Simulation summary

## β-Si3N4(0001) with 6.0 NH2 and 6.0 NH per nm², band of the antisymmetric N-C stretch of CH3 bonded to N (2 modes per cell) at the reacting site after the step N-H* + Hf(NMe2)4 → N-Hf(NMe2)3* + HNMe2, 1.5 nm² cell
r2SCAN+rVV10 results
remark: such values missed their lab check in r2SCAN+rVV10; the product may have lower forms
harmonic wavenumber of the band's lowest mode: 1166 cm-1
harmonic wavenumber of the band's highest mode: 1173 cm-1

## amorphous SiO₂ slab bearing 4.1 OH per square nanometer of surface, band of the antisymmetric C-H stretch of CH3 bonded to Si (4 modes per cell) at the reacting site after the step O-H* + SiMe3(NC4H8) → O-SiMe2(NC4H8)* + CH4, in-plane cell area of 1.5 nm²
r2SCAN+rVV10 results
remark: such values missed their lab check in r2SCAN+rVV10; one small patch, and a learned potential made the glass; the product may have lower forms
harmonic wavenumber of the band's lowest mode: 3098 cm-1
harmonic wavenumber of the band's highest mode: 3109 cm-1